First-principles data

HISS predicts that the (100) surface of Rb2TiCl4Br2 in I4/mmm (7.1 Å film) has an electron affinity of 4.23 eV.
HSE06 gives the Te(Se) defect (site 1 of 2) in a sheet of In₂SSe₂ (1 in 8) an electron affinity of 4.34 eV.
SG4 gives orthorhombic ordered Cd₀.₈Zn₀.₂S(100) surface in Imm2 (8.1 Å film) an electron affinity of 4.05 eV.
PBEsol+U predicts that the (001) surface of wolframite-type FeVO4 in P2/c (9.5 Å film) (remark: not the ground state) has an electron affinity of 5.15 eV.
PBEsol+D3 predicts that the (11-20) surface of NaLuPo2 in R-3m (6.6 Å film) has an electron affinity of 3.44 eV.
HLE16 predicts that a free-standing 2D crystal of monoclinic SbS₂ in C2/m (1 layer) has an electron affinity of 4.94 eV.
r2SCAN predicts that a free-standing 2D crystal of scandium(III) selenide has an electron affinity of 4.85 eV.
r2SCAN predicts that a thin (100)-oriented layer of ZnEuSbF (about 8 Å thick, with Bi for the outermost Sb) has an electron affinity of 2.83 eV.
TASK gives tetragonal BiCaO₂I(100) surface in I4mm (8.0 Å film) an electron affinity of 1.99 eV.
r2SCAN+D4 predicts that orthorhombic LaPTe(010) surface in Pnma (8.0 Å film) has an electron affinity of 4.33 eV.
r2SCAN predicts that the (10-10) surface of LiInSe2 in R-3m (5.6 Å film) has an electron affinity of 4.07 eV.
PBEsol gives monoclinic RuSeTe(010) surface in P2₁/c (12.3 Å film) an electron affinity of 4.67 eV.
TASK gives a free-standing 2D crystal of orthorhombic GST124 in Pbam (1 layer) an electron affinity of 3.29 eV.
PBEsol gives orthorhombic TaSr₂RbO₅(010) surface in Immm (6.2 Å film) an electron affinity of 2.42 eV.
HSE06 predicts that a thin (112̄0)-oriented layer of ordered Mg₀.₂₅Zn₀.₇₅Te (about 11 Å thick, with O for the outermost Te) has an electron affinity of 3.02 eV.
vdW-DF-C09 predicts that a free-standing 2D crystal of monoclinic Sn₂TeSe₆ in C2/m (2 layers) has an electron affinity of 5.31 eV.
HSE06 gives orthorhombic GaAuSe₂(100) surface in Pna2₁ (10.1 Å film) an electron affinity of 4.47 eV.
r2SCAN+D3(BJ)-ATM predicts that the (010) surface of BaCaSi in Pnma (10.0 Å film) has an electron affinity of 2.11 eV.
r2SCAN+rVV10 predicts that a free-standing 2D crystal of orthorhombic chromium selenide bromide in Pmmn (1 layer) has an electron affinity of 5.66 eV.
HISS predicts that tetragonal Al₂SiTe(110) surface in I4̄2d (18.9 Å film) has an electron affinity of 4.20 eV.
HISS predicts that a sheet of Sn3S4Se2 in R3 (3 layers) (remark: doubtful) has an electron affinity of 4.88 eV.
PBEsol predicts that tetragonal AuK₅I₄(100) surface in I4/mmm (9.8 Å film) has an electron affinity of 2.21 eV.
LDA gives the (11-20) surface of Mg2Zn3SSe4 in R3m (8.0 Å film) an electron affinity of 3.63 eV.
HSE06+SOC predicts that a free-standing 2D crystal of Mo₂NbSe₆ has an electron affinity of 5.23 eV.